r2SCAN+rVV10 gives Cd2Sn2Bi3P (C2, No. 5) a density of 6.88 g/cm³, an energy above competing phases of 78 meV/atom, a cohesive energy of 2.56 eV/atom and a states at Fermi level of 0.02 per eV per atom.

DFT (r2SCAN) gives Sc3AuO (Imma) a density of 6.95 g/cm³, an energy above competing phases of -73 meV/atom, a cohesive energy of 5.46 eV/atom and a states at Fermi level of 0.24 per eV per atom.

DFT (r2SCAN) predicts that HgGa2Se3 (Pmma, No. 51) has a density of 5.91 g/cm³, an energy above competing phases of 153 meV/atom and a cohesive energy of 2.72 eV/atom.

r2SCAN+rVV10 predicts that CuIn4 (Im-3m, No. 229) has a density of 7.32 g/cm³, an energy above competing phases of 89 meV/atom, a cohesive energy of 2.90 eV/atom and a states at Fermi level of 0.40 per eV per atom.

DFT (r2SCAN) predicts that Mn3Ni5 (Cmmm, No. 65) has a density of 8.28 g/cm³, an energy above competing phases of 29 meV/atom, a cohesive energy of 4.34 eV/atom and a states at Fermi level of 0.62 per eV per atom.

r2SCAN+rVV10 predicts that SrFe2P2 (I4/mmm, No. 139) has a density of 4.97 g/cm³, an energy above competing phases of -83 meV/atom, a cohesive energy of 4.58 eV/atom and a states at Fermi level of 0.14 per eV per atom.

DFT (PBEsol) predicts that ScHfTi2Sb2 (I4mm, No. 107) has a density of 7.83 g/cm³, an energy above competing phases of 11 meV/atom and a states at Fermi level of 0.77 per eV per atom.

DFT (r2SCAN) gives Y2CSe (P63/mmc) a density of 5.49 g/cm³, an energy above competing phases of 12 meV/atom and a cohesive energy of 5.99 eV/atom.

DFT (r2SCAN) predicts that cation-ordered wurtzite Zn3WN4 has a density of 7.41 g/cm³, an energy above competing phases of -187 meV/atom and a cohesive energy of 4.35 eV/atom.

rev-vdW-DF2 predicts that Ba5OS4 (R-3m, No. 166) has a density of 4.63 g/cm³ and an energy above competing phases of 51 meV/atom.

DFT (r2SCAN) gives Sr3Y4O9 (R32) a density of 4.91 g/cm³, an energy above competing phases of 80 meV/atom and a cohesive energy of 6.43 eV/atom.

DFT (r2SCAN) predicts that LuMoO4 (I41/a, No. 88) has a density of 7.79 g/cm³, an energy above competing phases of 28 meV/atom and a cohesive energy of 6.43 eV/atom.

DFT (r2SCAN) predicts that α-samarium(III) sulfide has a density of 5.75 g/cm³ and an energy above competing phases of -45 meV/atom. Experiment gives Sm2S3 (Pnma) a density of 5.87 g/cm³ (type A).

DFT (r2SCAN) predicts that Sr4PdO6 (R-3c) has a density of 5.65 g/cm³, an energy above competing phases of -29 meV/atom and a cohesive energy of 5.01 eV/atom.

DFT (r2SCAN) predicts that As4Se5 (P21, No. 4) has a density of 4.10 g/cm³, an energy above competing phases of 34 meV/atom and a cohesive energy of 2.78 eV/atom.

DFT (r2SCAN) predicts that Mg2CoAl8 (P4/mmm, No. 123) has a density of 2.97 g/cm³, an energy above competing phases of 44 meV/atom, a cohesive energy of 3.46 eV/atom and a states at Fermi level of 0.31 per eV per atom.